Simulation summary

[HSE06] F8RaSc2 (space group C2/m): calculated energy band gap = 7.9 eV